Relaxed structures from a DFT study of a Ga dangling bond (backed by three N) near the interface of SiO2 on the polar faces of GaN

They can include metastable forms and reference structures, such as a clean host or a free molecule. Learned potentials proposed many of the starting structures, and made any amorphous part.

A reaction's end (FGa79H7N75O74Si33), relaxed in r2SCAN:
269
Lattice="11.4786 0 0 -0.4415 11.4701 0 0.483 -0.349 25.1699" pbc="T T T"
N 2.312 8.859 0.422
N 8.469 7.214 0.51
N 4.606 11.127 0.588
N 9.394 4.194 0.686
N 6.263 4.895 0.73
N 3.236 5.747 0.704
N 0.128 6.491 0.706
N 5.423 8.028 0.673
N 1.901 0.474 0.836
N 1.024 3.481 0.836
N 10.721 9.574 0.815
N 7.733 10.371 0.838
N 10.328 1.199 0.891
N 7.211 1.938 0.88
N 4.126 2.736 0.953
Ga 10.266 7.747 1.248
Ga 4.083 9.361 1.204
Ga 3.732 0.896 1.334
Ga 8.028 5.442 1.261
Ga 1.891 7.074 1.252
Ga 7.21 8.563 1.319
Ga 1.041 10.1 1.307
Ga 6.77 0.128 1.374
Ga 8.991 2.442 1.422
Ga 2.778 4.009 1.423
Ga 11.135 4.75 1.352
Ga 5.012 6.217 1.357
Ga 0.576 1.716 1.487
Ga 5.897 3.2 1.51
Ga 9.469 10.901 1.484
N 8.078 5.505 3.246
N 1.914 7.058 3.233
N 10.267 7.786 3.235
N 4.107 9.327 3.205
N 6.771 0.132 3.333
N 3.698 0.899 3.313
N 11.163 4.733 3.309
N 5.007 6.267 3.297
N 7.208 8.546 3.27
N 1.038 10.077 3.268
N 0.6 1.687 3.406
N 8.971 2.447 3.372
N 5.893 3.202 3.423
N 2.786 3.989 3.356
N 9.436 10.855 3.405
Ga 1.931 0.385 3.945
Ga 3.235 5.786 3.93
Ga 0.138 6.534 3.891
Ga 8.524 7.269 3.931
Ga 5.432 8.06 3.909
Ga 2.366 8.824 3.918
Ga 10.758 9.549 3.938
Ga 4.564 11.088 3.943
Ga 10.304 1.18 4.014
Ga 7.214 1.911 4
Ga 4.108 2.688 3.978
Ga 1.018 3.484 3.982
Ga 9.392 4.247 3.953
Ga 6.336 5.008 3.969
Ga 7.655 10.326 3.961
N 1.921 0.382 5.897
N 7.209 1.921 5.937
N 4.114 2.695 5.924
N 1.024 3.467 5.914
N 9.392 4.245 5.901
N 6.333 5.01 5.915
N 3.256 5.78 5.876
N 0.15 6.531 5.862
N 8.528 7.278 5.895
N 5.45 8.058 5.88
N 2.373 8.83 5.884
N 10.766 9.562 5.891
N 7.662 10.329 5.915
N 4.575 11.092 5.906
N 10.307 1.168 5.958
Ga 3.681 0.896 6.524
Ga 0.617 1.669 6.54
Ga 8.971 2.458 6.548
Ga 5.894 3.222 6.54
Ga 2.792 4.002 6.51
Ga 11.167 4.74 6.508
Ga 1.924 7.041 6.501
Ga 10.293 7.794 6.533
Ga 9.438 10.827 6.544
Ga 6.785 0.135 6.558
Ga 8.083 5.508 6.595
Ga 5.015 6.28 6.555
Ga 7.212 8.555 6.558
Ga 4.138 9.316 6.556
Ga 1.036 10.083 6.554
N 2.788 4.019 8.439
N 11.167 4.717 8.442
N 1.945 7.043 8.443
N 6.799 0.143 8.512
N 3.68 0.899 8.472
N 0.638 1.657 8.494
N 8.967 2.455 8.483
N 5.894 3.232 8.484
N 5.032 6.279 8.521
N 10.286 7.796 8.485
N 7.219 8.566 8.519
N 4.155 9.317 8.535
N 1.038 10.088 8.533
N 9.462 10.816 8.496
N 8.075 5.497 8.562
Ga 10.303 1.168 9.034
Ga 4.1 2.724 9.026
Ga 0.16 6.505 9.012
Ga 7.202 1.949 9.133
Ga 1.04 3.478 9.084
Ga 3.264 5.769 9.138
Ga 2.364 8.81 9.112
Ga 4.583 11.137 9.107
Ga 1.953 0.387 9.178
Ga 9.427 4.22 9.171
Ga 6.302 4.985 9.238
Ga 8.525 7.287 9.188
Ga 5.492 8.032 9.203
Ga 10.767 9.54 9.21
Ga 7.702 10.344 9.172
N 10.31 1.183 10.938
N 4.057 2.747 10.9
N 0.208 6.5 10.888
N 1.028 3.452 11.018
N 7.169 1.957 11.08
N 9.427 4.204 11.124
N 3.27 5.788 11.082
N 8.489 7.284 11.14
N 2.393 8.827 11.09
N 7.765 10.38 11.115
N 4.568 11.159 11.081
N 5.502 8.062 11.23
N 10.808 9.482 11.225
N 1.98 0.399 11.266
N 6.241 4.965 11.256
Ga 0.566 1.675 11.472
Ga 1.909 7.022 11.547
Ga 4.163 9.363 11.475
Ga 6.832 0.166 11.715
Ga 3.798 1.058 11.719
Ga 8.968 2.411 11.698
Ga 5.76 3.122 11.715
Ga 2.775 3.989 11.742
Ga 11.195 4.806 11.73
Ga 10.319 7.609 11.692
Ga 9.557 10.896 11.738
Ga 8.058 5.463 11.785
Ga 7.291 8.635 11.893
Ga 1.079 10.052 11.915
Ga 4.951 6.284 11.974
O 10.363 6.256 13.037
O 4.892 2.028 13.2
H 3.07 3.944 13.234
O 10.76 0.062 13.324
F 0.647 4.514 13.315
O 8.853 1.907 13.429
O 1.425 6.904 13.377
O 6.125 11.22 13.428
O 8.052 5.316 13.592
H 1.144 5.984 13.629
O 7.446 8.95 13.695
O 1.482 9.726 13.651
O 4.744 6.507 13.805
H 1.978 7.324 14.084
Si 9.723 0.865 14.309
Si 9.473 5.665 14.264
Si 7.011 10.333 14.44
Si 4.903 2.413 14.807
O 5.959 3.66 14.918
O 8.314 11.186 14.949
O 10.042 4.342 15
O 2.998 8.029 15.024
Si 2.316 9.538 14.996
O 3.5 10.634 14.995
Si 3.932 6.668 15.189
O 3.425 2.855 15.314
O 2.837 5.45 15.333
O 9.514 6.884 15.333
O 10.53 1.728 15.425
O 5.402 1.189 15.734
O 5.999 10.162 15.714
O 0.912 3.545 15.796
Si 10.807 3.252 15.921
Si 2.451 3.989 15.954
Si 4.698 11.077 16.002
O 7.304 5.828 16.098
Si 6.704 4.302 16.212
O 1.424 9.661 16.316
Si 8.434 6.955 16.508
O 4.757 6.804 16.6
O 7.807 3.257 16.744
O 8.069 8.523 16.743
O 10.388 9.898 16.877
O 5.558 4.443 17.358
O 10.261 3.354 17.469
O 2.671 4.092 17.531
Si 0.384 9.637 17.53
Si 8.916 9.668 17.532
O 4.195 10.829 17.514
O 7.984 10.971 17.746
Si 5.227 5.932 17.923
O 9.063 6.48 17.921
Si 8.752 3.192 18.072
O 0.461 8.194 18.286
O 0.797 10.828 18.566
O 6.553 6.431 18.752
O 8.53 1.819 18.881
Si 2.697 4.863 18.932
Si 4.808 -0.143 19.045
O 4.01 5.825 18.974
O 9.322 9.225 19.047
Si 7.93 0.332 19.059
O 8.292 4.355 19.117
O 1.399 5.811 19.138
Si 8.09 5.964 19.112
O 6.338 0.333 19.216
O 3.894 1.18 19.27
Si 0.943 7.307 19.561
O 2.8 3.668 19.996
O 3.956 10.072 20.009
Si 1.117 -0.132 20.109
O 2.232 8.036 20.208
Si 3.062 2.111 20.316
O 1.592 1.395 20.361
Si 9.367 10.12 20.405
O 8.069 11.077 20.397
O 8.564 6.611 20.506
O 10.617 11.134 20.545
O 11.198 7.141 20.632
Si 2.814 9.365 20.929
O 1.599 10.424 21.065
Si 9.751 7.367 21.31
O 9.448 8.949 21.501
O 3.956 2.204 21.658
O 5.35 0.044 22.318
O 3.23 8.914 22.439
Si 4.839 1.485 22.789
O 9.682 6.759 22.837
O 5.731 8.964 23.383
O 6.06 2.244 23.55
O 4.932 4.474 23.491
O 11.08 4.584 23.523
O 2.339 5.051 23.547
O 1.119 7.653 23.503
O 9.789 2.227 23.605
O 8.38 4.417 23.616
O 6.985 6.562 23.644
O 1.132 1.189 23.713
O 7.8 -0.247 23.788
O 4.289 6.915 23.787
O 8.315 8.635 23.839
Si 2.295 8.7 23.767
O 9.923 10.649 23.813
Ga 5.611 10.705 23.76
O 3.709 1.046 23.939
Ga 0.769 5.9 23.915
Si 8.538 7.05 23.944
O 1.661 10.204 23.863
Si 9.806 3.767 24.031
Ga 6.618 4.011 23.95
Ga 10.868 0.891 24.087
Si 3.789 5.387 24.076
Si 5.748 7.566 24.071
Si 2.325 0.284 24.247
Si 8.456 10.172 24.237
H 7.666 1.556 25.024
H 1.516 3.08 24.982
H 11.148 9.343 24.968
H 4.689 2.413 25.108

A reaction's end (FGa79H7N75O74Si33), relaxed in r2SCAN:
269
Lattice="11.4786 0 0 -0.4415 11.4701 0 0.483 -0.349 25.1699" pbc="T T T"
N 2.293 8.867 0.435
N 8.45 7.216 0.513
N 4.584 11.129 0.602
N 9.371 4.197 0.7
N 6.239 4.896 0.745
N 3.213 5.75 0.716
N 0.108 6.496 0.713
N 5.402 8.026 0.687
N 1.879 0.477 0.844
N 1 3.484 0.848
N 10.7 9.578 0.826
N 7.712 10.369 0.844
N 10.305 1.202 0.905
N 7.188 1.94 0.896
N 4.099 2.737 0.964
Ga 4.063 9.363 1.216
Ga 3.709 0.897 1.348
Ga 8.005 5.446 1.267
Ga 1.87 7.079 1.262
Ga 10.244 7.749 1.254
Ga 7.189 8.562 1.325
Ga 1.019 10.106 1.317
Ga 6.748 0.127 1.383
Ga 8.968 2.445 1.436
Ga 2.753 4.012 1.435
Ga 11.113 4.755 1.359
Ga 4.988 6.217 1.37
Ga 0.554 1.718 1.498
Ga 5.87 3.2 1.522
Ga 9.445 10.903 1.493
N 1.887 7.058 3.248
N 10.241 7.786 3.244
N 4.08 9.328 3.219
N 6.742 0.131 3.344
N 3.668 0.901 3.329
N 11.137 4.734 3.319
N 8.049 5.505 3.257
N 4.976 6.266 3.313
N 7.18 8.547 3.278
N 1.012 10.081 3.28
N 0.573 1.688 3.419
N 8.942 2.447 3.389
N 5.858 3.2 3.437
N 2.756 3.988 3.369
N 9.408 10.856 3.417
Ga 3.205 5.781 3.947
Ga 0.11 6.533 3.904
Ga 8.496 7.27 3.934
Ga 5.403 8.06 3.919
Ga 2.337 8.826 3.929
Ga 10.732 9.55 3.945
Ga 1.902 0.387 3.965
Ga 10.279 1.18 4.025
Ga 7.181 1.909 4.008
Ga 4.073 2.689 4
Ga 0.989 3.484 3.996
Ga 9.365 4.249 3.962
Ga 6.305 5.006 3.978
Ga 7.626 10.325 3.969
Ga 4.533 11.09 3.957
N 1.886 0.385 5.92
N 7.166 1.919 5.945
N 0.989 3.466 5.929
N 9.363 4.248 5.914
N 6.296 5.005 5.926
N 3.219 5.767 5.896
N 0.118 6.526 5.88
N 8.496 7.28 5.898
N 5.417 8.055 5.892
N 2.34 8.832 5.895
N 10.739 9.561 5.9
N 7.627 10.328 5.926
N 4.537 11.095 5.923
N 10.279 1.167 5.972
N 4.068 2.696 5.951
Ga 8.931 2.454 6.538
Ga 11.139 4.733 6.53
Ga 1.898 7.041 6.508
Ga 10.26 7.795 6.534
Ga 9.407 10.823 6.547
Ga 6.747 0.132 6.568
Ga 3.643 0.895 6.557
Ga 0.587 1.676 6.569
Ga 5.849 3.218 6.554
Ga 2.742 3.995 6.555
Ga 8.046 5.511 6.589
Ga 4.978 6.276 6.566
Ga 7.18 8.551 6.566
Ga 4.104 9.316 6.568
Ga 1.005 10.086 6.575
N 1.923 7.042 8.444
N 6.757 0.135 8.526
N 3.635 0.897 8.51
N 0.602 1.668 8.529
N 8.914 2.449 8.466
N 5.837 3.223 8.501
N 2.713 4.004 8.498
N 11.134 4.71 8.475
N 4.987 6.272 8.53
N 10.253 7.798 8.49
N 7.19 8.556 8.531
N 4.121 9.315 8.544
N 9.43 10.808 8.498
N 8.027 5.504 8.553
N 1.007 10.092 8.557
Ga 10.263 1.17 9.02
Ga 0.141 6.516 8.991
Ga 7.157 1.944 9.133
Ga 4.045 2.721 9.069
Ga 9.365 4.215 9.13
Ga 2.332 8.804 9.131
Ga 4.539 11.13 9.13
Ga 1.901 0.396 9.239
Ga 0.97 3.458 9.194
Ga 6.259 4.978 9.235
Ga 3.221 5.759 9.165
Ga 8.501 7.28 9.196
Ga 5.455 8.028 9.203
Ga 10.739 9.54 9.215
Ga 7.668 10.338 9.168
N 10.23 1.181 10.897
N 0.2 6.519 10.863
N 3.981 2.751 10.951
N 7.118 1.95 11.082
N 9.35 4.199 11.067
N 3.238 5.751 11.101
N 2.369 8.805 11.096
N 7.736 10.363 11.114
N 4.527 11.147 11.113
N 0.895 3.432 11.223
N 6.206 4.947 11.243
N 8.494 7.262 11.169
N 5.48 8.053 11.217
N 1.924 0.401 11.301
N 10.785 9.479 11.261
Ga 4.131 9.341 11.498
Ga 11.093 4.838 11.619
Ga 1.897 7 11.622
Ga 6.795 0.154 11.705
Ga 0.427 1.57 11.721
Ga 8.914 2.41 11.668
Ga 5.712 3.112 11.731
Ga 10.325 7.592 11.688
Ga 9.53 10.905 11.685
Ga 3.745 1.044 11.76
Ga 2.716 3.987 11.81
Ga 8.005 5.44 11.762
Ga 7.266 8.614 11.885
Ga 1.084 10.034 11.947
Ga 4.928 6.271 11.963
O 10.55 6.055 13.032
O 10.96 0.325 13.19
O 4.88 2.019 13.211
H 2.77 3.899 13.329
O 8.923 1.975 13.427
F 1.615 6.769 13.36
O 6.2 11.271 13.439
O 8.132 5.262 13.555
O 7.439 8.925 13.677
O 1.503 9.723 13.672
O 4.885 6.458 13.773
Si 9.55 5.564 14.231
Si 9.819 0.928 14.259
Si 7.083 10.336 14.404
Si 4.957 2.383 14.825
O 8.5 11.115 14.751
O 6.036 3.616 14.884
O 10.138 4.25 14.934
O 3.217 8.069 14.979
Si 2.408 9.466 14.971
O 3.554 10.634 14.973
Si 4.01 6.667 15.123
H 0.992 6.541 15.187
O 9.548 6.836 15.244
O 3.028 5.375 15.272
O 3.503 2.812 15.375
O 10.577 1.691 15.461
O 1.01 3.467 15.603
O 5.484 1.166 15.737
O 6.112 10.2 15.707
Si 10.922 3.222 15.906
Si 2.515 3.989 15.918
O 7.349 5.812 16.03
Si 4.757 11.054 15.983
O 0.748 6.413 16.114
Si 6.765 4.281 16.174
H 11.346 6.787 16.187
O 1.534 9.573 16.315
Si 8.464 6.942 16.433
O 4.856 6.784 16.544
O 7.915 3.28 16.696
O 8.155 8.521 16.659
O 10.491 9.841 16.86
O 5.626 4.411 17.325
O 10.379 3.37 17.444
O 2.577 4.105 17.506
Si 0.495 9.607 17.522
Si 9.007 9.639 17.492
O 4.259 10.791 17.499
O 8.104 10.971 17.677
O 9.114 6.473 17.84
Si 5.284 5.915 17.863
Si 8.854 3.199 18.027
O 0.513 8.227 18.383
O 0.899 10.845 18.509
O 6.618 6.402 18.701
O 8.616 1.816 18.812
Si 2.729 4.868 18.901
O 4.053 5.814 18.896
Si 4.891 -0.172 19.025
Si 8.021 0.326 18.988
O 9.347 9.184 19.015
O 6.429 0.307 19.147
O 8.395 4.355 19.078
Si 8.161 5.961 19.057
O 1.455 5.807 19.227
O 3.984 1.153 19.275
Si 1.012 7.309 19.623
O 2.906 3.658 19.944
O 4.051 10.054 20.015
Si 1.195 -0.131 20.053
O 1.643 1.406 20.298
Si 3.124 2.103 20.281
O 2.31 8.031 20.262
O 8.151 11.085 20.337
O 8.636 6.612 20.447
Si 9.428 10.099 20.36
O 10.697 11.089 20.479
O 11.261 7.143 20.692
Si 2.889 9.381 20.942
O 1.686 10.457 21.031
Si 9.787 7.366 21.305
O 9.476 8.949 21.481
O 3.963 2.199 21.66
O 5.35 0.043 22.328
O 3.254 8.959 22.479
Si 4.83 1.482 22.798
O 9.663 6.755 22.83
O 5.736 8.965 23.404
O 4.915 4.475 23.506
O 11.061 4.591 23.541
O 1.125 7.655 23.503
O 6.044 2.242 23.571
O 9.769 2.232 23.618
O 8.36 4.421 23.631
O 2.321 5.047 23.559
O 1.114 1.202 23.729
O 6.971 6.567 23.654
O 7.784 -0.241 23.803
O 4.272 6.917 23.797
O 8.319 8.64 23.832
Si 2.285 8.715 23.776
Ga 5.596 10.704 23.775
O 9.909 10.657 23.824
O 3.694 1.038 23.942
Ga 0.756 5.907 23.918
Si 8.526 7.054 23.941
O 1.624 10.209 23.871
Si 9.787 3.773 24.044
Ga 6.6 4.009 23.963
Ga 10.85 0.899 24.099
Si 3.771 5.389 24.087
Si 5.732 7.564 24.084
Si 8.441 10.175 24.241
Si 2.304 0.288 24.252
H 7.642 1.558 25.039
H 1.492 3.081 24.994
H 11.128 9.35 24.979
H 4.662 2.412 25.118

A reaction's end (FGa79H7N75O74Si33), relaxed in r2SCAN:
269
Lattice="11.4786 0 0 -0.4415 11.4701 0 0.483 -0.349 25.1699" pbc="T T T"
N 2.322 8.853 0.419
N 8.478 7.207 0.513
N 4.616 11.123 0.589
N 9.404 4.188 0.688
N 6.273 4.889 0.73
N 3.245 5.741 0.705
N 0.136 6.485 0.708
N 5.432 8.023 0.673
N 1.911 0.469 0.836
N 1.034 3.476 0.837
N 10.731 9.569 0.816
N 7.743 10.367 0.842
N 10.338 1.193 0.892
N 7.221 1.933 0.881
N 4.137 2.731 0.953
Ga 10.275 7.741 1.249
Ga 4.093 9.356 1.202
Ga 3.742 0.891 1.335
Ga 8.038 5.436 1.261
Ga 1.901 7.069 1.25
Ga 7.219 8.558 1.319
Ga 1.052 10.094 1.304
Ga 6.779 0.124 1.376
Ga 9.002 2.436 1.423
Ga 2.788 4.004 1.423
Ga 11.145 4.744 1.353
Ga 5.022 6.211 1.356
Ga 0.585 1.711 1.487
Ga 5.908 3.195 1.51
Ga 9.479 10.896 1.486
N 8.09 5.5 3.248
N 1.925 7.053 3.233
N 10.278 7.781 3.237
N 4.119 9.323 3.205
N 6.783 0.128 3.335
N 3.708 0.894 3.314
N 11.174 4.728 3.311
N 5.018 6.262 3.297
N 7.22 8.542 3.271
N 1.049 10.073 3.268
N 0.61 1.682 3.407
N 8.983 2.442 3.374
N 5.905 3.197 3.423
N 2.797 3.984 3.357
N 9.448 10.851 3.408
Ga 1.941 0.38 3.945
Ga 3.246 5.782 3.929
Ga 0.149 6.529 3.892
Ga 8.535 7.264 3.932
Ga 5.443 8.056 3.907
Ga 2.377 8.819 3.917
Ga 10.769 9.545 3.938
Ga 4.575 11.083 3.943
Ga 10.316 1.175 4.016
Ga 7.227 1.906 4.003
Ga 4.12 2.683 3.977
Ga 1.029 3.478 3.983
Ga 9.403 4.242 3.955
Ga 6.348 5.003 3.968
Ga 7.667 10.321 3.962
N 1.932 0.378 5.898
N 7.224 1.918 5.94
N 4.128 2.69 5.924
N 1.036 3.461 5.916
N 9.405 4.241 5.905
N 6.347 5.006 5.915
N 3.268 5.776 5.876
N 0.162 6.527 5.864
N 8.54 7.273 5.898
N 5.463 8.054 5.878
N 2.385 8.826 5.884
N 10.778 9.559 5.893
N 7.675 10.325 5.917
N 4.588 11.088 5.907
N 10.32 1.164 5.963
Ga 3.692 0.891 6.523
Ga 0.63 1.664 6.546
Ga 5.907 3.219 6.54
Ga 2.805 3.996 6.506
Ga 11.18 4.736 6.509
Ga 1.937 7.037 6.501
Ga 10.305 7.791 6.533
Ga 9.45 10.823 6.548
Ga 6.798 0.131 6.558
Ga 8.986 2.454 6.554
Ga 8.096 5.503 6.598
Ga 5.03 6.276 6.552
Ga 7.224 8.55 6.559
Ga 4.152 9.311 6.554
Ga 1.048 10.079 6.554
N 2.803 4.013 8.434
N 11.181 4.714 8.445
N 1.959 7.04 8.444
N 6.813 0.14 8.512
N 3.692 0.893 8.473
N 0.653 1.65 8.505
N 8.985 2.452 8.492
N 5.908 3.229 8.485
N 5.05 6.275 8.517
N 10.298 7.795 8.486
N 7.232 8.562 8.52
N 4.171 9.312 8.532
N 1.051 10.085 8.534
N 9.475 10.814 8.501
N 8.089 5.492 8.567
Ga 10.318 1.163 9.048
Ga 4.114 2.718 9.024
Ga 0.172 6.503 9.009
Ga 7.216 1.946 9.133
Ga 1.057 3.476 9.082
Ga 3.283 5.762 9.127
Ga 2.381 8.81 9.109
Ga 4.597 11.133 9.104
Ga 1.969 0.378 9.183
Ga 9.443 4.219 9.179
Ga 6.314 4.982 9.243
Ga 8.537 7.285 9.188
Ga 5.505 8.027 9.205
Ga 10.78 9.539 9.213
Ga 7.714 10.34 9.173
N 4.07 2.74 10.896
N 0.218 6.502 10.889
N 10.331 1.178 10.957
N 1.048 3.451 11.017
N 7.185 1.958 11.078
N 9.449 4.208 11.14
N 3.29 5.778 11.065
N 8.501 7.282 11.14
N 2.411 8.828 11.088
N 7.776 10.375 11.115
N 4.581 11.157 11.072
N 5.514 8.054 11.231
N 10.822 9.48 11.227
N 1.997 0.384 11.304
N 6.251 4.964 11.265
Ga 0.592 1.675 11.468
Ga 1.936 7.012 11.512
Ga 4.184 9.362 11.477
Ga 6.846 0.165 11.71
Ga 3.82 1.054 11.73
Ga 8.983 2.41 11.708
Ga 5.773 3.12 11.714
Ga 2.798 3.986 11.738
Ga 11.223 4.807 11.726
Ga 10.323 7.613 11.688
Ga 8.066 5.465 11.784
Ga 9.563 10.887 11.75
Ga 7.297 8.631 11.898
Ga 1.092 10.031 11.936
Ga 4.952 6.282 11.997
O 10.444 6.34 13.097
O 4.899 2.029 13.193
H 3.082 3.957 13.232
F 0.663 4.539 13.312
O 10.719 0.009 13.362
O 8.83 1.88 13.426
O 1.653 6.853 13.388
O 6.093 11.196 13.409
O 8.104 5.366 13.586
H 1.164 6.02 13.629
O 7.437 8.946 13.699
O 1.423 9.487 13.671
O 4.708 6.507 13.811
H 1.243 7.662 13.755
Si 9.684 0.841 14.325
Si 9.516 5.7 14.28
Si 6.967 10.319 14.442
Si 4.899 2.415 14.801
O 5.966 3.652 14.912
O 3.403 10.696 14.944
O 10.062 4.349 14.991
Si 2.311 9.497 15.031
O 8.25 11.189 14.973
Si 3.893 6.676 15.204
O 3.11 8.103 15.197
O 3.422 2.86 15.298
O 10.5 1.719 15.422
O 2.811 5.447 15.372
O 9.531 6.886 15.382
O 5.387 1.18 15.716
O 5.916 10.136 15.681
O 0.908 3.512 15.785
Si 10.8 3.241 15.916
Si 2.441 3.978 15.96
Si 4.629 11.076 15.964
O 7.319 5.789 16.106
Si 6.708 4.27 16.221
O 1.371 9.697 16.309
Si 8.422 6.93 16.534
O 4.775 6.723 16.601
O 7.817 3.219 16.731
O 8.026 8.492 16.758
O 10.343 9.878 16.87
O 5.576 4.382 17.382
O 10.26 3.339 17.467
O 2.652 4.037 17.543
Si 0.341 9.634 17.529
Si 8.876 9.644 17.534
O 4.129 10.833 17.48
O 7.934 10.939 17.74
Si 5.219 5.874 17.93
O 9.05 6.466 17.95
Si 8.75 3.16 18.067
O 0.442 8.185 18.272
O 0.735 10.822 18.575
O 6.539 6.381 18.771
O 8.52 1.784 18.872
Si 2.67 4.832 18.932
Si 4.761 -0.145 19.013
Si 7.889 0.309 19.048
O 3.998 5.77 18.979
O 9.3 9.214 19.048
O 8.289 4.319 19.117
O 1.378 5.796 19.115
Si 8.076 5.926 19.129
O 6.295 0.324 19.185
O 3.852 1.18 19.252
Si 0.925 7.292 19.542
O 2.741 3.648 20.015
O 3.911 10.076 19.986
Si 1.073 -0.156 20.125
O 2.222 8.01 20.188
Si 3.03 2.094 20.32
O 1.569 1.361 20.394
Si 9.327 10.105 20.408
O 8.019 11.051 20.39
O 8.553 6.567 20.526
O 11.183 7.137 20.62
O 10.572 11.124 20.568
Si 2.788 9.344 20.91
O 1.55 10.375 21.061
Si 9.738 7.349 21.308
O 9.409 8.927 21.498
O 3.953 2.187 21.646
O 5.351 0.035 22.317
O 3.225 8.897 22.418
Si 4.841 1.48 22.78
O 9.691 6.754 22.842
O 5.73 8.96 23.386
O 6.067 2.239 23.537
O 4.938 4.468 23.493
O 11.088 4.577 23.524
O 1.122 7.65 23.507
O 9.795 2.219 23.609
O 8.388 4.41 23.619
O 2.345 5.047 23.55
O 6.992 6.556 23.646
O 1.139 1.181 23.716
O 7.808 -0.253 23.789
O 4.295 6.91 23.788
O 8.316 8.627 23.849
Si 2.304 8.693 23.758
O 9.931 10.639 23.815
Ga 5.619 10.702 23.758
O 3.716 1.049 23.939
Ga 6.626 4.003 23.946
Ga 0.774 5.896 23.915
Si 8.545 7.042 23.947
O 1.683 10.201 23.86
Si 9.815 3.761 24.032
Ga 10.875 0.883 24.086
Si 3.796 5.383 24.077
Si 5.755 7.561 24.071
Si 2.336 0.281 24.247
Si 8.463 10.165 24.241
H 7.678 1.55 25.024
H 1.525 3.076 24.983
H 11.157 9.336 24.969
H 4.697 2.406 25.107
